{"formula": "β-NaFeO2-type GeN₂Zn", "case": "point defect N_{Zn}, in equilibrium with the phases into which the crystal would decompose", "xc": "r2SCAN with HSE06 band edges", "ΔHf (EF = E_VBM + Eg/2) [eV]": 7.74}
{"formula": "B2 AlRu", "case": "single magnesium impurity atom", "xc": "r²SCAN", "remark": "it replaces Ru; with a chemical potential of -0.44 eV for the replaced atom", "enthalpy of dissolution of the solute from its elemental form [eV]": 0.48}
{"formula": "indium gallium nitride InGaN₂", "sg": "I4̄2d", "case": "(101) facet, terminated by a half layer of N over In, from the bulk band edges", "xc": "r²SCAN", "E_vac − E_CBM [eV]": 4.8}
{"formula": "monoclinic Ba₂MgO₇Si₂", "case": "point defect v_{Mg}", "xc": "r2SCAN with HSE06 band edges", "ZPL energy for electron capture by the -1 charge state [eV]": 3.65, "lattice relaxation energy for electron capture by the -1 charge state [eV]": 1.30, "average phonon energy ⟨ħω⟩ for electron trapping at a defect of charge -1 [meV]": 73, "lower bound on the HR factor for electron capture at charge -1": 17.8, "classical electron capture barrier for charge state -1 [eV]": 1.06, "PL peak position for radiative electron capture by the -1 charge state [eV]": 2.35}
{"formula": "diamond-cubic C", "case": "K hopping between interstitial positions, 1+ charge state", "xc": "CCSD(T) embedded in RPA+", "remark": "r2SCAN's value in the smaller cell, where this and the later corrections are taken, differs from the larger cell's by 0.26 eV; The program warned of close_contact and gap_may_close", "three-dimensional diffusion barrier [eV]": 2.40}
{"formula": "ScInTe3", "sg": "Cmc21", "case": "Mg on In's site, in the growth that favours it most", "xc": "r2SCAN+rVV10 with HSE06 band edges", "charge-state 0 formation energy (EF at the VB maximum) [eV]": 0.85, "charge-state -1 formation energy (EF at the VB maximum) [eV]": 0.88}
{"formula": "hafnium zirconium oxide HfZrO₄", "sg": "Pc", "case": "Sc_{Hf}–Mg_{Hf} center, an ordered alloy", "xc": "HSE", "remark": "the host may rearrange around Mg_Hf–Sc_Hf(+2); the host may rearrange around Mg_Hf(+1); a lower state of Mg_Hf(+1) may be missing; the host may rearrange around Sc_Hf(+1)", "pairing energy (Fermi level at the host's own trapped hole's level, energy released on pairing) [eV]": 1.15}
{"formula": "β-N₄Si₃", "case": "Hᵢ–O_{N} center", "xc": "HSE", "remark": "the host may rearrange around O_N–H_i(-4); some electrons of O_N–H_i(-4) may be the host's own; O_N–H_i(-4) may not be converged", "total magnetization for charge state q = -4 [μ_B]": 0}
{"formula": "CuEr₃S₇Si(101̄0) surface", "sg": "P6₃", "case": "terminated by S over S and Er", "xc": "r²SCAN", "remark": "4f levels left out", "scalar surface stress ½ Tr f (positive if tensile) [N/m]": 1.1}
{"formula": "TiFeRhAl", "sg": "F-43m", "case": "(100) surface, ending in half a plane of FeRh over TiAl", "xc": "r²SCAN", "perpendicular relaxation of the outermost iron atoms away from the slab's central plane [angstrom]": -0.29, "perpendicular relaxation of the outermost rhodium atoms away from the slab's central plane [angstrom]": -0.20}
{"formula": "Na3Mn2SbO6", "sg": "C2/m", "case": "(010) surface, ending in NaMn over 2 O", "xc": "r2SCAN+U", "sphere-integrated magnetic moment of the topmost manganese atoms [μ_B]": 3.95}
{"formula": "(BiₓV₁₋ₓ)₂Te₃ (x = 0.9585)", "sg": "R3̄m", "case": "configurationally random alloy", "xc": "r2SCAN+rVV10", "V/N [Å³ per atom]": 35}